{"compound": "transfer of a 1,3-cyclohexadiene ligand from adsorbed IrO(chd) to the Ir(211) surface to leave adsorbed IrO", "system": "chd: 1,3-cyclohexadiene", "method": "rev-vdW-DF2", "remark": "DFT didn't follow the whole path", "transition-state Ir–C bond length for the bond being broken [Å]": 2.30, "magnitude of the TS imaginary frequency with the slab atoms held fixed [cm-1]": 130, "net adsorbate charge at the transition state from Bader analysis [e]": -0.38, "E_ZPE(TS) − E_ZPE(IS) [eV]": -0.02}